First-principles data

[r2SCAN+rVV10 with HSE06 band edges] Cu(C4H4N2)(SCN) (P21), N vacancy, site 2a at 0.13 0.93 0.42, in equilibrium with the phases into which the crystal would decompose: ΔH_f (E_F = E_VBM + E_g/2) = -0.04 eV
[r2SCAN] CaBe₂As₂ (P-3m1, no. 164), (10-11) slab, terminated by Be over As: calculated band gap energy at the crystal face = 0.97 eV
[r2SCAN+rVV10 with HSE06 band edges] C₁₆H₆O₈Pb₂ (C2/m, no. 12), chlorine-for-oxygen substitution, 8j site at (0.2, 0.19, 0.79): unpaired electron number in the q = +1 state = 0.00, unpaired electron number in the q = 0 state = 1
[HSE06] wurtzite BeO, interstitial hydrogen atom neighboring a lithium-for-beryllium substitution: metastable E(0/1-) - E_VBM = 7.15 eV, metastable E_CBM - E(0/1-) = 2.43 eV, metastable E(1-/2-) - E_VBM = 5.47 eV, metastable E_CBM - E(1-/2-) = 4.11 eV
[r2SCAN+rVV10] SbAs₂ (C2/m, no. 12): calculated E_g (with SOC) = 0.00 eV
[r2SCAN+rVV10 with HSE06 band edges] Ba₂GeAs₂ (P2₁/c, no. 14), arsenic vacancy, lattice site 4e (0.24, 0.1, 0.67), growth environment where the defect forms most readily: defect formation energy ΔH_D,q (q = +1, E_F = E_V) = 0.33 eV, defect formation energy ΔH_D,q (q = -1, E_F = E_V) = 1.44 eV
[r2SCAN with HSE06 band edges] ZnInGaO₄ (R3m, no. 160), zirconium-for-zinc substitution, in the growth limit that most favours this defect (remark: further charges may be stable): defect formation energy ΔH_D,q (q = +2, E_F = E_V) = -4.64 eV, defect formation energy ΔH_D,q (q = +1, E_F = E_V) = -1.74 eV, defect formation energy ΔH_D,q (q = 0, E_F = E_V) = 1.24 eV
[r2SCAN] rhombohedral LaAlO₃, magnesium-for-aluminum substitution neighboring a fluorine-for-oxygen substitution: lowest energy found at a separation of 4.14 Å relative to the nearest-neighbor pair (charge state 0) = 0.27 eV, lowest energy found at a separation of 4.34 Å relative to the nearest-neighbor pair (charge state 0) = 0.26 eV, lowest energy found at a separation of 4.35 Å relative to the nearest-neighbor pair (charge state 0) = 0.26 eV